GGA-PBE run on TaSiC2 (space group P3m1), neutral Si-on-Ta antisite (site 1 of 3), 36-atom cell, from the pure elements (remark: doubtful: it includes the strain energy of another functional's geometry) finished: formation energy = 0.4 eV
GGA-PBEsol run on MgHfO3 (space group R3c), neutral O vacancy, 40-atom cell, from the pure elements (remark: doubtful) finished: formation energy = 6.9 eV
MACE-MPA-0 (machine-learned potential) run on Si2GeSn (space group P-6m2), V_{Sn} (q = 0), supercell size: 32 atoms, reference: pure elements finished: formation energy = 1.4 eV
GGA-PBE run on MgBe3O4 (space group Cm), V_{Be} (q = 0) (site 3 of 3), supercell size: 32 atoms, reference: pure elements finished: formation energy = 7.6 eV
AM05 run on Li4PdCdIn2 (space group R3m), Cd_{Li} (q = 0) (site 2 of 4), supercell size: 32 atoms, reference: pure elements finished: formation energy = 0.1 eV
GGA-PBEsol run on wurtzite SiGe, Ge_{Si} (q = 0), 36-atom supercell, Ge-rich conditions (remark: doubtful: it includes the strain energy of another functional's geometry) finished: formation energy = 0.1 eV
DFT-LDA run on InGa4N5 (space group I-4), Ga_{i} (q = 0), supercell size: 30 atoms, reference: pure elements (remark: doubtful: it includes the strain energy of another functional's geometry) finished: formation energy = 7.0 eV
GGA-PBE run on InGaAlP3 (space group P3m1), neutral Ga-on-P antisite (next to 1 Al and 3 Ga), 24-atom cell, from the pure elements (remark: doubtful) finished: formation energy = 2.3 eV